| Compound | Space group | Case | Method | Remark | Electron band mass [m₀] |
|---|---|---|---|---|---|
| Tl4Ga4Se6TeS | Amm2 | - | DFT-PBE | - | 0.36 |
| YTaO4 | P-4m2 | - | DFT (LDA) | doubtful | 0.62 |
| SnGeS4 | P-3m1, No. 164 | - | r2SCAN+rVV10 | - | 0.41 |
| GeTiO4 | F-43m | on the lattice of GeSiO4 | DFT-PBEsol | - | 3.60 |
| Sn2SSe | P2_1/m, No. 11 | - | DFT (LDA) | - | 0.19 |
| Ge2HfZrO6 | R3m | - | DFT-PBEsol | - | 0.69 |
| SnWO5 | Pmn2_1, No. 31 | - | TPSS | - | 0.59 |
| Mg3ZnS4 | C2/m, No. 12 | biaxial ε∥ = -1.2%, (010) plane | DFT (LDA) | - | 0.31 |